## Ni3Ge (P63/mmc), neutral Ni-on-Ge antisite, 24-atom cell
DFT-r2SCAN results
mean outward shift of the defect site's first shell of neighbours: -0.011 Å
largest shift of a host atom: 0.032 Å

## orthorhombic Ni6PtPd3Co6 (Fmm2)
DFT-r2SCAN results
computed band gap: 0.00 eV